Relaxed structures from a DFT study of these cases:
- C on O's site with added H near the interface of amorphous Al2O3 on β-Ga2O3(-201)
- C on O's site near the interface of amorphous Al2O3 on β-Ga2O3(-201)

They can include metastable forms and reference structures, such as a clean host or a free molecule. Learned potentials proposed many of the starting structures, and made any amorphous part.

A periodic cell (Al48CGa60HO161, net moment 1 μB), relaxed in r2SCAN:
271
Lattice="10.5862 0 0 0.3246 10.5813 0 0 0 25.3893" pbc="T T T"
Al 0.458 9.933 0.022
Ga 5.968 8.678 0.117
Ga 3.678 6.655 0.207
Ga 9.879 2.252 0.341
Ga 7.825 0.139 0.41
Ga 1.691 4.233 0.438
O 3.379 4.853 0.823
O 5.447 6.936 0.779
O 7.602 9.072 1.033
O 0.983 2.672 1.09
O 0.396 5.51 1.074
O 4.76 9.948 1.099
O 9.59 0.463 1.176
O 3.883 1.908 1.237
O 6.211 4.015 1.159
O 8.389 6.129 1.161
O 6.653 1.427 1.268
O 2.609 7.686 1.278
O 10.486 8.479 1.304
O 1.845 10.426 1.312
O 8.821 3.377 1.419
Ga 6.457 5.879 2.011
Ga 4.344 3.755 2.081
Ga 2.077 1.595 2.225
Ga 1.04 7.178 2.239
Ga 8.691 8.012 2.174
Ga 3.213 9.268 2.157
Ga 5.065 0.787 2.413
Ga 7.272 2.89 2.478
Ga 9.389 4.937 2.474
Ga 10.845 10.105 2.624
O 4.945 5.3 3.127
O 7.121 7.349 3.149
O 2.771 3.198 3.162
O 3.311 0.379 3.293
O 5.51 2.52 3.336
O 9.895 6.697 3.267
O 7.674 4.629 3.36
O 2.077 6.019 3.419
O 4.287 8.178 3.406
O 1.491 8.82 3.395
O 9.261 9.432 3.439
O 0.624 1.075 3.487
O 6.449 10.243 3.495
O 8.324 1.761 3.609
O 10.523 3.928 3.588
Ga 3.787 6.487 3.947
Ga 5.985 8.523 4.002
Ga 7.792 0.083 4.121
Ga 1.671 4.346 4.061
Ga 10.008 2.26 4.152
Ga 9.758 6.856 5.139
Ga 3.181 0.517 5.151
Ga 5.375 2.641 5.194
Ga 7.55 4.771 5.199
Ga 1.387 8.935 5.236
O 4.888 0.949 5.701
O 0.86 7.255 5.727
O 3.072 9.419 5.734
O 7.075 3.086 5.765
O 9.251 5.184 5.772
O 4.215 3.837 5.924
O 1.503 4.473 5.928
O 6.404 5.963 5.936
O 3.664 6.601 5.855
O 8.607 8.046 5.919
O 5.858 8.705 5.884
O 10.795 10.16 5.934
O 7.679 0.236 5.961
O 2.045 1.717 5.957
O 9.838 2.421 6.013
Ga 8.086 1.935 6.93
Ga 10.371 4.14 6.944
Ga 4.834 5.386 6.925
Ga 7.048 7.504 6.941
Ga 4.098 8.348 6.94
Ga 0.509 1.106 6.987
Ga 2.691 3.237 6.985
Ga 1.908 6.236 6.965
Ga 9.252 9.56 6.964
Ga 6.24 10.465 6.963
O 9.345 0.741 7.935
O 6.535 1.445 7.959
O 0.892 2.891 8.002
O 3.102 5.012 7.982
O 0.348 5.649 7.987
O 5.286 7.119 7.973
O 2.54 7.768 7.955
O 7.47 9.232 7.966
O 4.714 9.879 7.969
O 8.656 3.567 8.143
O 1.565 0.029 8.181
O 3.729 2.166 8.188
O 5.863 4.313 8.177
O 8.104 6.438 8.172
O 10.303 8.49 8.174
Ga 3.244 0.488 8.778
Ga 5.403 2.633 8.799
Ga 9.794 6.838 8.809
Ga 1.395 8.944 8.785
Ga 7.435 4.904 8.857
H 8.765 3.065 9.02
Ga 9.245 0.841 9.83
Ga 7.366 9.369 9.843
Ga 0.811 3.022 9.895
Ga 2.996 5.151 9.867
Ga 5.168 7.274 9.854
O 0.391 1.294 10.355
O 2.514 3.463 10.393
O 4.687 5.596 10.431
O 6.869 7.694 10.402
O 9.093 9.719 10.355
C 8.083 2.181 10.504
O 3.135 0.635 10.624
O 5.251 2.805 10.641
O 10.272 4.284 10.604
O 4.001 8.455 10.611
O 1.269 9.08 10.633
O 6.165 10.546 10.57
O 7.434 5.007 10.686
O 1.845 6.351 10.651
O 9.678 6.987 10.659
Ga 6.536 1.526 11.547
Ga 1.373 0.28 11.64
Ga 8.672 3.688 11.635
Ga 4.655 9.998 11.627
Ga 3.554 2.418 11.667
Ga 0.276 5.774 11.682
Ga 7.879 6.659 11.731
Ga 2.465 7.878 11.661
Ga 10.097 8.731 11.67
Ga 5.699 4.552 11.761
O 1.999 1.821 12.637
O 10.707 10.295 12.619
O 4.751 1.177 12.693
O 4.117 3.974 12.678
O 6.314 6.112 12.732
O 8.533 8.186 12.671
O 2.881 9.617 12.672
O 7.522 0.454 12.836
O 9.732 2.597 12.839
O 6.906 3.385 12.774
O 9.122 5.42 12.764
O 0.691 7.539 12.783
O 5.685 8.929 12.836
O 1.304 4.691 12.858
O 3.459 6.862 12.955
Ga 9.219 0.919 13.339
Ga 0.836 3.01 13.4
Ga 7.371 9.368 13.418
Ga 2.965 5.168 13.47
Ga 5.148 7.303 13.486
Al 2.8 9.747 14.441
Al 4.682 1.227 14.496
Al 6.882 3.404 14.546
Al 9.138 5.497 14.592
Al 0.568 7.648 14.599
O 4.459 10.171 14.942
O 6.302 1.774 15.007
O 1.302 0.262 15.145
O 8.548 3.881 15.093
O 0.189 5.981 15.115
O 9.091 0.994 15.184
O 0.753 2.937 15.231
O 5.658 4.55 15.229
O 2.171 8.247 15.157
O 3.536 2.321 15.348
O 2.882 5.066 15.278
O 8.014 6.685 15.316
O 5.327 7.392 15.329
O 7.268 9.499 15.26
O 9.993 8.763 15.394
Al 6.432 6.088 15.93
Al 1.87 1.73 16.008
Al 7.315 0.683 16.108
Al 4.068 3.908 16.1
Al 9.645 2.74 16.214
Al 5.568 9.07 16.169
Al 10.504 10.366 16.169
Al 1.358 5.159 16.445
Al 8.466 8.302 16.422
Al 2.347 8.317 16.962
O 5.656 0.134 17.073
O 0.111 1.383 17.126
O 7.979 2.252 17.084
O 10.477 4.184 17.19
O 8.731 10.204 17.231
O 1.51 6.789 17.345
O 6.753 8.082 17.337
O 3.952 9.062 17.262
O 2.646 4.17 17.434
O 6.931 5.252 17.399
O 2.612 1.049 17.549
O 1.045 9.464 17.451
O 5.095 3.513 17.673
O 9.315 7.196 17.702
Al 4.099 0.153 17.916
Al 6.974 3.407 18.094
Al 1.083 0.434 18.281
Al 8.213 5.946 18.361
Al 3.809 4.112 18.725
Al 0.329 7.424 18.684
Al 7.794 0.548 18.805
Al 10.216 4.106 18.919
O 8.463 4.258 18.993
Al 6.629 8.274 19.108
O 6.623 1.918 19.177
O 10.706 5.748 19.556
O 2.105 7.908 19.628
O 4.366 0.444 19.67
O 4.173 5.558 19.664
O 7.483 6.809 19.72
O 4.926 8.337 19.715
O 7.544 9.639 19.701
O 9.139 0.69 19.889
O 0.461 2.874 19.863
O 10.3 8.586 19.921
O 1.166 0.176 19.953
O 3.487 2.938 20.008
Al 3.609 7.174 20.112
Al 5.213 2.064 20.281
Al 1.938 3.065 20.82
Al 1.231 9.107 20.843
Al 4.41 9.711 20.793
Al 10.524 1.276 20.895
Al 9.053 9.607 20.855
O 5.813 3.718 20.978
Al 5.028 5.296 21.34
Al 0.327 5.82 21.303
Al 7.987 6.494 21.389
O 1.663 4.655 21.673
O 9.241 5.237 21.841
O 4.086 6.86 21.802
O 2.911 9.427 21.769
O 8.643 8.031 21.921
O 10.599 10.241 21.919
O 5.393 1.473 21.982
O 1.572 1.821 21.957
O 0.904 7.32 22.003
O 6.408 6.237 22.075
O 5.538 9.315 22.088
O 9.494 2.209 22.239
O 8.141 10.547 22.32
Al 6.158 0.066 22.745
Al 5.606 3.135 22.764
O 4.291 4.411 22.775
Al 5.482 7.638 22.822
Al 8.891 3.736 22.895
Al 9.261 0.642 23.207
Al 2.647 4.754 23.17
O 7.194 3.701 23.495
Al 3.102 9.405 23.555
Al 1.737 1.713 23.677
Al 0.977 7.366 23.733
Al 8.624 8.287 23.668
O 6.916 7.958 23.991
O 3.054 0.525 24.105
O 2.061 3.4 24.154
O 2.188 6.125 24.22
O 9.863 7.037 24.241
O 4.266 8.152 24.19
O 1.525 8.947 24.263
O 0.237 1.023 24.361
O 5.271 2.416 24.413
O 9.752 4.138 24.414
O 9.411 9.723 24.402
O 6.203 10.496 24.504
O 8.258 1.669 24.681
Al 4.49 0.967 25.142
Al 6.822 2.877 25.143
Al 9.583 5.653 25.294

A periodic cell (Al48CGa60HO161, net moment 1 μB), relaxed in r2SCAN:
271
Lattice="10.5862 0 0 0.3246 10.5813 0 0 0 25.3893" pbc="T T T"
Al 0.464 9.934 0.022
Ga 5.974 8.677 0.121
Ga 3.685 6.652 0.208
Ga 9.882 2.254 0.339
Ga 7.832 0.141 0.413
Ga 1.694 4.231 0.44
O 3.383 4.85 0.822
O 5.453 6.936 0.783
O 7.609 9.073 1.033
O 0.987 2.668 1.085
O 0.405 5.515 1.065
O 4.769 9.944 1.101
O 9.597 0.465 1.175
O 3.883 1.903 1.236
O 6.209 4.015 1.157
O 8.393 6.13 1.155
O 6.652 1.427 1.26
O 2.618 7.685 1.277
O 10.496 8.488 1.302
O 1.855 10.424 1.308
O 8.816 3.382 1.406
Ga 6.462 5.876 2.016
Ga 4.344 3.753 2.084
Ga 2.084 1.593 2.222
Ga 1.048 7.175 2.231
Ga 8.699 8.018 2.175
Ga 3.221 9.265 2.158
Ga 5.076 0.782 2.413
Ga 7.27 2.894 2.476
Ga 9.384 4.945 2.469
Ga 10.852 10.103 2.622
O 4.947 5.298 3.128
O 7.13 7.35 3.149
O 2.771 3.198 3.164
O 9.904 6.713 3.248
O 3.322 0.372 3.292
O 5.506 2.517 3.329
O 7.671 4.634 3.351
O 2.083 6.021 3.42
O 4.292 8.179 3.421
O 1.504 8.82 3.394
O 9.27 9.437 3.448
O 0.637 1.07 3.482
O 6.461 10.241 3.501
O 8.328 1.754 3.579
O 10.532 3.929 3.552
Ga 3.794 6.483 3.955
Ga 5.997 8.521 4.01
Ga 7.8 0.09 4.141
Ga 10.009 2.265 4.111
Ga 1.669 4.35 4.065
Ga 3.21 0.505 5.146
Ga 9.764 6.88 5.119
Ga 5.382 2.641 5.19
Ga 7.563 4.769 5.202
Ga 1.407 8.922 5.231
O 4.907 0.946 5.703
O 7.084 3.075 5.726
O 9.275 5.204 5.702
O 0.867 7.253 5.726
O 3.072 9.429 5.769
O 4.23 3.832 5.944
O 1.504 4.47 5.929
O 6.414 5.96 5.942
O 3.676 6.593 5.864
O 8.617 8.05 5.936
O 5.873 8.697 5.892
O 7.698 0.25 5.978
O 2.08 1.694 5.97
O 9.879 2.389 5.96
O 10.824 10.139 5.955
Ga 0.497 1.128 6.905
Ga 4.124 8.327 6.926
Ga 8.11 2.025 6.991
Ga 2.693 3.24 6.984
Ga 10.293 4.145 6.958
Ga 4.868 5.369 6.955
Ga 1.911 6.215 6.953
Ga 7.069 7.479 6.967
Ga 9.252 9.572 6.97
Ga 6.272 10.471 6.957
O 9.36 0.741 7.935
O 2.548 7.771 7.947
O 6.547 1.444 7.976
O 0.913 2.889 7.975
O 8.735 3.579 7.975
O 3.114 5.013 7.99
O 0.361 5.644 8
O 5.289 7.114 7.979
O 7.471 9.226 7.976
O 4.724 9.873 7.96
O 3.738 2.169 8.205
O 5.911 4.311 8.207
O 8.105 6.41 8.204
O 10.307 8.494 8.187
O 1.516 0.101 8.313
Ga 3.302 0.484 8.784
Ga 5.419 2.644 8.808
Ga 7.59 4.753 8.83
Ga 9.79 6.835 8.803
Ga 1.403 8.91 8.789
H 0.884 0.806 9.42
Ga 9.094 0.9 9.779
Ga 0.751 3.146 9.814
Ga 7.342 9.367 9.848
Ga 2.984 5.158 9.868
Ga 5.171 7.253 9.854
O 0.414 1.279 10.215
O 9.07 9.751 10.344
O 2.455 3.478 10.387
O 4.663 5.596 10.45
O 6.854 7.7 10.419
O 3.099 0.622 10.634
C 8.004 2.167 10.595
O 5.193 2.809 10.649
O 10.226 4.309 10.619
O 3.99 8.437 10.619
O 1.27 9.102 10.64
O 6.121 10.535 10.566
O 7.435 4.994 10.674
O 1.824 6.356 10.653
O 9.677 7.007 10.66
Ga 6.458 1.514 11.583
Ga 8.634 3.683 11.641
Ga 4.641 9.974 11.634
Ga 1.388 0.247 11.718
Ga 3.518 2.434 11.652
Ga 0.252 5.794 11.703
Ga 7.869 6.649 11.714
Ga 2.455 7.863 11.669
Ga 10.072 8.746 11.652
Ga 5.687 4.546 11.752
O 1.958 1.831 12.612
O 10.678 10.331 12.584
O 4.724 1.176 12.699
O 4.089 3.972 12.678
O 6.303 6.11 12.723
O 8.524 8.186 12.663
O 2.879 9.606 12.703
O 9.732 2.596 12.829
O 6.872 3.403 12.803
O 9.114 5.431 12.773
O 0.684 7.561 12.789
O 7.489 0.443 12.858
O 1.289 4.702 12.862
O 5.67 8.925 12.853
O 3.446 6.863 12.971
Ga 9.18 0.936 13.338
Ga 0.816 3.027 13.41
Ga 7.362 9.351 13.431
Ga 2.952 5.168 13.48
Ga 5.143 7.29 13.492
Al 4.673 1.231 14.504
Al 2.807 9.733 14.476
Al 6.863 3.416 14.566
Al 9.124 5.503 14.598
Al 0.562 7.649 14.608
O 6.29 1.779 15.02
O 4.461 10.174 14.957
O 1.3 0.261 15.139
O 8.539 3.885 15.099
O 10.763 5.983 15.12
O 9.081 0.996 15.185
O 0.745 2.939 15.236
O 5.641 4.561 15.247
O 2.165 8.239 15.178
O 2.866 5.064 15.286
O 8.001 6.689 15.324
O 5.315 7.394 15.336
O 7.261 9.493 15.272
O 3.523 2.323 15.35
O 9.985 8.765 15.396
Al 1.859 1.728 16.013
Al 6.42 6.098 15.951
Al 7.306 0.684 16.116
Al 4.055 3.909 16.11
Al 9.635 2.743 16.219
Al 5.564 9.069 16.179
Al 10.492 10.366 16.174
Al 8.458 8.3 16.427
Al 1.348 5.158 16.453
Al 2.338 8.312 16.986
O 5.653 0.131 17.084
O 0.106 1.383 17.124
O 7.973 2.253 17.087
O 10.47 4.183 17.196
O 8.727 10.204 17.234
O 6.744 8.073 17.344
O 3.945 9.062 17.269
O 2.641 4.172 17.443
O 6.926 5.249 17.41
O 1.497 6.784 17.354
O 1.037 9.467 17.452
O 2.605 1.048 17.55
O 5.089 3.507 17.68
O 9.307 7.193 17.707
Al 4.093 0.154 17.923
Al 6.969 3.405 18.104
Al 1.076 0.435 18.285
Al 8.21 5.941 18.37
Al 3.806 4.111 18.733
Al 0.319 7.418 18.691
Al 7.792 0.545 18.812
Al 10.212 4.101 18.927
O 8.46 4.253 19.001
Al 6.627 8.271 19.116
O 6.622 1.914 19.183
O 10.7 5.745 19.562
O 2.106 7.91 19.622
O 4.362 0.445 19.674
O 4.172 5.559 19.666
O 7.482 6.807 19.727
O 4.924 8.338 19.717
O 7.544 9.635 19.705
O 9.142 0.687 19.888
O 0.462 2.87 19.864
O 10.299 8.583 19.924
O 1.167 0.173 19.956
O 3.486 2.937 20.014
Al 3.608 7.174 20.116
Al 5.211 2.063 20.285
Al 1.936 3.063 20.825
Al 1.231 9.104 20.847
Al 4.41 9.71 20.798
Al 10.525 1.272 20.9
Al 9.053 9.605 20.861
O 5.814 3.718 20.977
Al 5.029 5.296 21.342
Al 0.326 5.817 21.308
Al 7.987 6.492 21.397
O 1.663 4.654 21.675
O 9.241 5.236 21.844
O 4.087 6.86 21.804
O 2.912 9.424 21.77
O 8.645 8.03 21.925
O 10.599 10.238 21.92
O 5.394 1.472 21.984
O 1.572 1.817 21.959
O 0.908 7.32 22.001
O 6.409 6.235 22.08
O 5.541 9.314 22.089
O 9.495 2.206 22.237
O 8.143 10.547 22.318
Al 6.16 0.065 22.747
Al 5.609 3.134 22.766
O 4.293 4.409 22.775
Al 5.484 7.638 22.826
Al 8.893 3.732 22.896
Al 9.262 0.641 23.211
Al 2.65 4.753 23.172
O 7.196 3.701 23.495
Al 3.106 9.404 23.558
Al 1.741 1.712 23.68
Al 0.982 7.366 23.733
Al 8.628 8.286 23.673
O 6.92 7.957 23.993
O 3.058 0.524 24.104
O 2.065 3.399 24.154
O 2.195 6.126 24.217
O 9.868 7.035 24.238
O 4.27 8.15 24.191
O 1.528 8.947 24.262
O 0.239 1.022 24.359
O 5.274 2.416 24.412
O 9.76 4.136 24.409
O 9.414 9.722 24.402
O 6.204 10.493 24.504
O 8.261 1.666 24.677
Al 4.494 0.967 25.143
Al 6.825 2.876 25.146
Al 9.588 5.65 25.291

A periodic cell (Al48CGa60HO161, charge -1), relaxed in r2SCAN:
271
Lattice="10.5862 0 0 0.3246 10.5813 0 0 0 25.3893" pbc="T T T"
Al 0.464 9.935 0.022
Ga 5.972 8.681 0.12
Ga 3.684 6.655 0.216
Ga 9.879 2.253 0.343
Ga 7.829 0.146 0.412
Ga 1.694 4.234 0.445
O 3.384 4.853 0.815
O 5.454 6.937 0.774
O 7.612 9.073 1.02
O 0.987 2.667 1.073
O 0.406 5.517 1.061
O 4.768 9.952 1.094
O 9.594 0.467 1.167
O 3.883 1.909 1.232
O 6.204 4.021 1.158
O 8.393 6.134 1.153
O 6.653 1.436 1.254
O 2.612 7.693 1.271
O 10.495 8.491 1.294
O 1.852 10.427 1.3
O 8.803 3.39 1.388
Ga 6.458 5.88 2.022
Ga 4.344 3.759 2.088
Ga 2.08 1.597 2.223
Ga 1.045 7.185 2.24
Ga 8.696 8.022 2.175
Ga 3.216 9.272 2.164
Ga 5.068 0.79 2.421
Ga 7.27 2.898 2.485
Ga 9.38 4.948 2.476
Ga 10.848 10.108 2.623
O 2.763 3.21 3.149
O 4.941 5.308 3.124
O 7.124 7.359 3.142
O 9.902 6.718 3.245
O 3.315 0.378 3.287
O 5.503 2.522 3.327
O 7.668 4.639 3.35
O 2.084 6.022 3.409
O 4.298 8.176 3.398
O 1.498 8.827 3.392
O 9.261 9.444 3.433
O 0.632 1.076 3.467
O 10.532 3.919 3.54
O 6.466 10.243 3.485
O 8.34 1.753 3.568
Ga 3.789 6.492 3.963
Ga 5.992 8.529 4.014
Ga 7.8 0.096 4.147
Ga 10.015 2.26 4.142
Ga 1.663 4.355 4.067
Ga 9.76 6.892 5.126
Ga 3.186 0.518 5.152
Ga 5.378 2.643 5.199
Ga 7.567 4.77 5.213
Ga 1.392 8.946 5.242
O 4.895 0.944 5.677
O 7.087 3.072 5.707
O 9.283 5.208 5.685
O 0.869 7.264 5.71
O 3.084 9.415 5.721
O 2.053 1.72 5.94
O 4.222 3.84 5.933
O 1.498 4.486 5.924
O 6.413 5.967 5.936
O 3.674 6.6 5.86
O 8.608 8.067 5.922
O 5.867 8.705 5.888
O 10.797 10.165 5.93
O 7.686 0.259 5.975
O 9.874 2.394 5.976
Ga 4.857 5.381 6.947
Ga 4.103 8.35 6.946
Ga 0.499 1.127 6.976
Ga 8.11 2.026 7.002
Ga 2.67 3.249 6.975
Ga 10.291 4.149 6.975
Ga 1.903 6.231 6.96
Ga 7.061 7.499 6.958
Ga 9.245 9.596 6.976
Ga 6.253 10.484 6.961
O 6.5 1.473 7.929
O 8.707 3.622 7.936
O 2.533 7.776 7.944
O 9.345 0.749 7.954
O 0.908 2.898 7.982
O 3.108 5.018 7.985
O 0.35 5.666 7.983
O 5.286 7.124 7.974
O 7.467 9.239 7.975
O 4.712 9.893 7.957
O 1.563 0.038 8.169
O 3.709 2.177 8.184
O 5.895 4.323 8.198
O 8.102 6.439 8.192
O 10.299 8.504 8.171
Ga 3.239 0.497 8.768
Ga 5.376 2.657 8.795
Ga 7.573 4.791 8.813
Ga 9.791 6.852 8.8
Ga 1.389 8.956 8.775
H 7.572 2.584 9.613
Ga 9.226 0.878 9.857
Ga 0.779 3.021 9.857
Ga 2.988 5.136 9.867
Ga 5.188 7.244 9.854
Ga 7.376 9.363 9.852
O 0.389 1.296 10.359
O 2.481 3.459 10.399
O 4.674 5.584 10.444
O 6.874 7.689 10.417
O 9.1 9.723 10.366
C 7.994 2.151 10.511
O 3.131 0.62 10.62
O 5.206 2.8 10.642
O 10.259 4.266 10.614
O 4.007 8.423 10.614
O 1.276 9.073 10.628
O 6.153 10.514 10.581
O 7.453 4.979 10.665
O 1.839 6.333 10.661
O 9.686 6.981 10.657
Ga 1.371 0.273 11.627
Ga 6.507 1.491 11.577
Ga 8.672 3.616 11.606
Ga 4.646 9.969 11.617
Ga 3.541 2.416 11.656
Ga 5.707 4.526 11.74
Ga 0.265 5.752 11.681
Ga 7.889 6.621 11.71
Ga 2.463 7.861 11.653
Ga 10.094 8.72 11.663
O 10.712 10.283 12.625
O 4.755 1.166 12.697
O 2.006 1.801 12.651
O 4.113 3.962 12.686
O 6.316 6.093 12.722
O 8.536 8.158 12.673
O 2.884 9.607 12.668
O 6.889 3.383 12.793
O 9.13 5.412 12.771
O 0.694 7.534 12.783
O 7.516 0.43 12.87
O 9.73 2.587 12.871
O 1.297 4.683 12.873
O 5.675 8.919 12.854
O 3.452 6.856 12.967
Ga 9.217 0.903 13.339
Ga 0.838 2.996 13.397
Ga 7.373 9.336 13.414
Ga 2.964 5.157 13.466
Ga 5.152 7.278 13.475
Al 2.802 9.739 14.433
Al 4.685 1.222 14.493
Al 6.878 3.401 14.55
Al 9.139 5.486 14.586
Al 0.568 7.639 14.589
O 6.301 1.77 15.025
O 4.456 10.169 14.952
O 8.543 3.875 15.114
O 0.188 5.976 15.123
O 1.305 0.247 15.153
O 9.093 0.986 15.191
O 0.759 2.926 15.237
O 5.656 4.544 15.244
O 2.171 8.24 15.156
O 2.88 5.058 15.279
O 8.017 6.673 15.325
O 5.329 7.381 15.327
O 7.269 9.482 15.263
O 3.54 2.313 15.356
O 9.997 8.754 15.395
Al 6.432 6.082 15.935
Al 1.876 1.719 16.006
Al 7.322 0.666 16.101
Al 4.068 3.903 16.1
Al 9.65 2.728 16.213
Al 5.571 9.058 16.163
Al 10.506 10.355 16.168
Al 1.36 5.153 16.44
Al 8.468 8.291 16.416
Al 2.35 8.308 16.954
O 5.664 0.118 17.081
O 0.114 1.371 17.131
O 7.988 2.228 17.107
O 10.484 4.176 17.193
O 8.738 10.19 17.229
O 1.517 6.782 17.349
O 6.755 8.068 17.339
O 3.954 9.05 17.264
O 2.651 4.169 17.44
O 6.929 5.246 17.408
O 2.615 1.038 17.55
O 1.047 9.449 17.457
O 5.098 3.504 17.68
O 9.319 7.191 17.705
Al 4.104 0.143 17.915
Al 6.977 3.402 18.098
Al 1.087 0.423 18.28
Al 8.214 5.945 18.362
Al 3.814 4.111 18.727
Al 0.334 7.427 18.68
Al 7.803 0.559 18.791
Al 10.221 4.107 18.92
O 8.469 4.259 18.996
Al 6.636 8.279 19.105
O 6.626 1.919 19.187
O 10.713 5.749 19.557
O 2.11 7.907 19.634
O 4.367 0.444 19.669
O 4.18 5.559 19.665
O 7.488 6.813 19.721
O 4.932 8.34 19.713
O 7.551 9.645 19.694
O 9.147 0.693 19.881
O 0.466 2.877 19.866
O 10.304 8.586 19.92
O 1.172 0.174 19.954
O 3.491 2.941 20.014
Al 3.616 7.175 20.11
Al 5.215 2.065 20.284
Al 1.941 3.069 20.825
Al 1.234 9.105 20.847
Al 4.415 9.712 20.794
Al 10.529 1.277 20.894
Al 9.056 9.614 20.851
O 5.818 3.72 20.981
Al 5.035 5.299 21.342
Al 0.332 5.824 21.303
Al 7.992 6.5 21.391
O 1.669 4.66 21.675
O 9.245 5.242 21.837
O 4.093 6.863 21.8
O 2.918 9.43 21.771
O 8.646 8.038 21.922
O 10.602 10.244 21.915
O 5.393 1.476 21.983
O 1.577 1.822 21.959
O 0.906 7.326 22.003
O 6.414 6.24 22.075
O 5.549 9.317 22.082
O 9.498 2.213 22.232
O 8.145 10.557 22.31
Al 6.163 0.07 22.743
Al 5.613 3.137 22.769
O 4.297 4.415 22.776
Al 5.488 7.643 22.823
Al 8.895 3.738 22.893
Al 9.264 0.646 23.208
Al 2.653 4.758 23.175
O 7.2 3.706 23.497
Al 3.108 9.41 23.559
Al 1.743 1.717 23.681
Al 0.982 7.369 23.735
Al 8.629 8.288 23.672
O 6.921 7.96 23.989
O 3.062 0.53 24.103
O 2.067 3.404 24.153
O 2.199 6.134 24.213
O 9.868 7.037 24.236
O 4.273 8.159 24.185
O 1.529 8.952 24.257
O 0.24 1.024 24.353
O 5.28 2.418 24.413
O 9.764 4.145 24.4
O 9.417 9.725 24.393
O 6.207 10.497 24.498
O 8.263 1.667 24.669
Al 4.499 0.969 25.148
Al 6.83 2.881 25.155
Al 9.589 5.652 25.294
